DFT results

r2SCAN+rVV10 gives Ag2AlBSe4 (I-4) a minimum site-exchange energy of two unlike atoms of 0.28 eV.
the study of a defect (r2SCAN, against HSE06's band edges, with one trapped carrier's self-interaction removed) gives the fluorine interstitial (F_i) in O4SiZn2-II a defect formation energy E_f (E_F at midgap, most favorable chemical potentials) of 1.58 eV and an interstitial E_f at E_F = E_g/2 (elemental chemical potential) of -1.19 eV.
r2SCAN+rVV10 gives SrEr2Se4 (Pnma) a bulk modulus K of 60 GPa.
r2SCAN meta-GGA predicts that MnN (P63/mmc) has an atomic volume of 10.7 Å³ per atom.
r2SCAN meta-GGA predicts that the (112) surface plane of Ga2Mn5Si (I4/mmm) has a workfunction of 4.23 eV.
r2SCAN+rVV10 gives GeHgK2S4 (I-42m) a bulk modulus K of 31 GPa.
r2SCAN meta-GGA predicts that Bi2Ge2Se5 (P-3m1) has a ρ of 6.61 g/cm^3, a decomposition energy ΔE_d (compound minus competing phases) of 52 meV per atom and an E_coh per atom of 3.07 eV per atom.
r2SCAN meta-GGA predicts that Na3AlP2 (Ibam) has a ρ of 1.96 g/cm^3, a decomposition energy ΔE_d (compound minus competing phases) of -67 meV per atom and an E_coh per atom of 2.92 eV per atom. Experiment gives it a density of 1.94 g/cm³ (orthorhombic, calculated from X-ray cell).
r2SCAN meta-GGA predicts that Ca3Ni4Si4 (I-43m) has a contribution of {100} to the surface area of the equilibrium crystal shape (ECS) of 0.0 %.
r2SCAN meta-GGA gives 9R-BaMnO3 (R-3m) a ρ of 6.19 g/cm^3, a decomposition energy ΔE_d (compound minus competing phases) of -28 meV per atom and an E_coh per atom of 5.38 eV per atom. In the lab, BaMnO3 (β, hexagonal, P63/mmc) shows a density of 6.11 g/cm³ (X-ray density).
r2SCAN+rVV10 predicts that a neutral tellurium vacancy (V_Te) in InSbTe3 (R3m) (Te-rich) has a defect formation enthalpy ΔH_f of 1.49 eV.
r2SCAN+rVV10 gives Hg7In32MoSe24 (P1) a ρ of 6.63 g/cm^3, a decomposition energy ΔE_d (compound minus competing phases) of 115 meV per atom, an E_coh per atom of 2.89 eV per atom and an electronic density of states at the Fermi level N(E_F) of 0.09 per eV per atom.
r2SCAN+D4 predicts that NbS4W (Pm) has a single-layer E_vac − E_VBM (E_vac − E_F for a metal) of 6.07 eV, a vacuum potential step across an isolated monolayer of 0.00 eV, a theoretical E_g(monolayer) − E_g(bulk) of 0.00 eV, a total magnetic moment per area of an isolated single layer of 0 μB per nm² and a layer exfoliation energy of 21.3 meV/Å^2.
QSGW with the vertex gives GeIn2Se4 (C2/m) a fundamental gap from vertex-corrected quasiparticle self-consistent GW of 0.72 eV and an E_g^dir (QSGW + vertex) of 1.05 eV.
r2SCAN meta-GGA gives NaO6TeV (P-31c) a bulk modulus K of 67 GPa.
r2SCAN meta-GGA gives BiKNa2 (Fm-3m) a total magnetic moment per atom of 0.00 μ_B/atom.
r2SCAN meta-GGA gives the (110) surface plane of AlCo2V (Fm-3m) a r2SCAN E_ads(NH3, molecular) of -1.15 eV.
r2SCAN meta-GGA predicts that the (411) surface plane of Ni5Pd4 (I4/mmm) has a workfunction of 4.61 eV.
r2SCAN+rVV10 gives the (01-18) surface plane of AlAsSeZn (R3m) a surface energy γ of 0.78 J/m2.
r2SCAN meta-GGA predicts that Ge17N18VZr36 (P-6m2) has an elastic shear modulus of 82 GPa and a modulus of elasticity of 211 GPa.
r2SCAN meta-GGA predicts that a dilute Cu impurity in ordered Hf0.5Zr1.5N (P-3m1) has an enthalpy of dissolution per Cu atom of 1.78 eV, an E_sol(Cu) at the solubility limit of 2.32 eV, a lattice volume change per dissolved copper atom of 10.9 Å3 and a ΔH_sol(saturation) − ΔH_sol(elemental reference) of 0.54 eV.
HSE06+D3 gives B32N31P (Imm2) a formation enthalpy of -1.25 eV per atom.
the study of doping limits (r2SCAN+rVV10, against HSE06's band edges) gives stannite CdCu2GeSe4 an n-type Fermi-level pinning position below the conduction band edge of 0.22 eV, a p-type pinning energy relative to the VBM of 0.07 eV and a lower of the n-type and p-type doping limits of 0.07 eV.
the study of adsorption in HSE06+D4 (starting from r2SCAN+rVV10's structures) gives the (0001) surface of SnSiTe3 (P-31m) an energy of adsorption of CO from the D4-corrected HSE06 hybrid functional of -0.14 eV.